First-principles data

Ta2Te (P4/nmm) by r2SCAN+rVV10 -> phonon free energy at 50 K 23 meV per atom, phonon free energy at 100 K 17 meV per atom, phonon free energy at 200 K -7 meV per atom, phonon free energy at 298 K -43 meV per atom, phonon free energy at 600 K -196 meV per atom, phonon free energy at 1000 K -460 meV per atom
rhombohedral Al2B2BaO7 (R32) by r²SCAN -> phonon free energy at 50 K 98 meV per atom, phonon free energy at 100 K 96 meV per atom, phonon free energy at 200 K 87 meV per atom, phonon free energy at 298 K 72 meV per atom, phonon free energy at 600 K -5 meV per atom, phonon free energy at 1000 K -157 meV per atom
cubic CeCu2In (Fm-3m) by r²SCAN -> phonon free energy at 50 K 18 meV per atom, phonon free energy at 100 K 12 meV per atom, phonon free energy at 200 K -17 meV per atom, phonon free energy at 298 K -57 meV per atom, phonon free energy at 600 K -224 meV per atom, phonon free energy at 1000 K -505 meV per atom
cubic GaIn3P4 (P-43m) by r²SCAN -> phonon free energy at 50 K 39 meV per atom, phonon free energy at 100 K 36 meV per atom, phonon free energy at 200 K 19 meV per atom, phonon free energy at 298 K -8 meV per atom, phonon free energy at 600 K -131 meV per atom, phonon free energy at 1000 K -352 meV per atom
monoclinic Al2CoSi2 (C2/m) by r²SCAN -> phonon free energy at 50 K 49 meV per atom, phonon free energy at 100 K 48 meV per atom, phonon free energy at 200 K 39 meV per atom, phonon free energy at 298 K 20 meV per atom, phonon free energy at 600 K -77 meV per atom, phonon free energy at 1000 K -264 meV per atom
orthorhombic Hg2MgS3 (Imm2) by r2SCAN+rVV10 -> phonon free energy at 50 K 32 meV per atom, phonon free energy at 100 K 25 meV per atom, phonon free energy at 200 K 1 meV per atom, phonon free energy at 298 K -34 meV per atom, phonon free energy at 600 K -182 meV per atom, phonon free energy at 1000 K -438 meV per atom
rhombohedral AuGaS2 (R-3m) by r²SCAN -> phonon free energy at 50 K 36 meV per atom, phonon free energy at 100 K 31 meV per atom, phonon free energy at 200 K 11 meV per atom, phonon free energy at 298 K -19 meV per atom, phonon free energy at 600 K -152 meV per atom, phonon free energy at 1000 K -388 meV per atom
orthorhombic CMn3 (Pnma) by r²SCAN -> phonon free energy at 50 K 50 meV per atom, phonon free energy at 100 K 49 meV per atom, phonon free energy at 200 K 38 meV per atom, phonon free energy at 298 K 18 meV per atom, phonon free energy at 600 K -82 meV per atom, phonon free energy at 1000 K -272 meV per atom